Calculated properties

- IGZO (InGaZnO$_{4}$) (space group P2/m), Co$_\text{Ga}$, Ga and Zn ordered in rows, charge 0, spin 2, about Cs symmetry: DD-PBE0 on HSE06 geometries total spin-up minus spin-down population of the Co atoms 3.17 electrons, total spin-up minus spin-down population of the Ga atoms 0.01 electrons, total spin-up minus spin-down population of the In atoms 0.00 electrons, total spin-up minus spin-down population of the O atoms 0.79 electrons, total spin-up minus spin-down population of the Zn atoms 0.03 electrons
- diamond cubic Si (space group Fd-3m), Co on Si's site, charge -1, spin 1, about Cs symmetry: DD-PBE0 on HSE06 geometries total spin-up minus spin-down population of the Co atoms 1.50 electrons, total spin-up minus spin-down population of the Si atoms 0.50 electrons
- α-gallium nitride, Co$_\text{i}$, charge +1, spin 1, about C3v symmetry: DD-PBE0 on HSE06 geometries total spin-up minus spin-down population of the Co atoms 1.80 electrons, total spin-up minus spin-down population of the Ga atoms 0.02 electrons, total spin-up minus spin-down population of the N atoms 0.17 electrons
- monoclinic HfO2 (space group P21/c), interstitial Co, charge +3, spin 1, about Ci symmetry: hybrid DFT (HSE06) total spin-up minus spin-down population of the Co atoms 1.89 electrons, total spin-up minus spin-down population of the Hf atoms 0.00 electrons, total spin-up minus spin-down population of the O atoms 0.10 electrons